Calculations on N2 adsorbed on the Ru(0001) surface precovered with 7.9 × 10^14 CO/cm² (simulation cell of 1.02 nm² in the surface plane) with rev-vdW-DF2 yield a minimum bond length from adsorbed-species nitrogen to surface ruthenium of 2.02 Å and a N–N bond length in the adsorbate of 1.11 Å.